Crystal	Space group	Functional	Remark	Result
Ti4NH3	Cmmm	DFT (r2SCAN)	-	magnetic moment 0.00 μB/atom
O3RaTi	R3m, rhombohedral	DFT (r2SCAN)	-	density 7.69 g/cm³; energy above competing phases -17 meV/atom; cohesive energy 6.22 eV/atom
Lu3MoSm3Te2	P-62m, hexagonal	DFT (PBEsol)	-	PBEsol gap of the bands other than f, at the valence in the Hubbard-I limit 0.0 eV
F6Ni2Pb	P-31m, trigonal	r2SCAN+U	the magnetic order is undecided	magnetic moment 0.00 μB/atom